Computed values

crystal; space group; case; theory; result
AuPdSc2; P4/mmm; -; GGA-PBEsol; "in-plane ρ0 × λ (⊥ c) 8.337 10⁻¹⁶ Ω m²; ρ × λ parallel to the c axis 8.534 10⁻¹⁶ Ω m²"
InPtRhSc; I-4m2; -; r²SCAN; "in-plane ρ0 × λ (⊥ c) 48.76 10⁻¹⁶ Ω m²; ρ × λ parallel to the c axis 6.514 10⁻¹⁶ Ω m²"
rocksalt titanium(III) nitride; Fm-3m; -2.4% (111) biaxial strain; DFT-LDA; "in-plane ρ0 × λ (⊥ c) 5.677 10⁻¹⁶ Ω m²; ρ × λ parallel to the c axis 6.060 10⁻¹⁶ Ω m²; elastic strain energy 21.70 meV/atom; mean in-plane stress σ∥ (positive = tensile) -16.06 GPa"
Ga2Ru2Ge; P-3m1; -; GGA-PBEsol; "in-plane ρ0 × λ (⊥ c) 10.33 10⁻¹⁶ Ω m²; ρ × λ parallel to the c axis 13.04 10⁻¹⁶ Ω m²; Poisson's ratio νH in the Hill approximation 0.353; speed of sound (longitudinal, polycrystalline) 5.260 km/s; aggregate shear-wave velocity VS 2.510 km/s; Debye characteristic temperature from elastic data 338.2 K"
GaNi3; I4/mmm; -; r²SCAN; "in-plane ρ0 × λ (⊥ c) 10.52 10⁻¹⁶ Ω m²; ρ × λ parallel to the c axis 5.976 10⁻¹⁶ Ω m²"
Sc2RuAgC; P4/mmm; -; GGA-PBEsol; "in-plane ρ0 × λ (⊥ c) 16.07 10⁻¹⁶ Ω m²; ρ × λ parallel to the c axis 10.15 10⁻¹⁶ Ω m²; Poisson's ratio νH in the Hill approximation 0.282; speed of sound (longitudinal, polycrystalline) 6.020 km/s; aggregate shear-wave velocity VS 3.314 km/s; Debye characteristic temperature from elastic data 438.2 K"
AlTi2; I4/mmm; -; BEEF-vdW; "in-plane ρ0 × λ (⊥ c) 11.16 10⁻¹⁶ Ω m²; ρ × λ parallel to the c axis 87.69 10⁻¹⁶ Ω m²"
Cu2NiSr; R-3m; -; r²SCAN; "in-plane ρ0 × λ (⊥ c) 11.27 10⁻¹⁶ Ω m²; ρ × λ parallel to the c axis 32.07 10⁻¹⁶ Ω m²"